HSE06+D3(BJ) predicts that copper metasilicate [Pmma] (under biaxial strain of -0.8% in the (001) plane) (remark: not the ground state) has a magnetization M of 0.20 μB/atom.
RPA@r2SCAN predicts that Cu₅Pt [P4/mmm] has a ΔH_f of -0.07 eV per atom.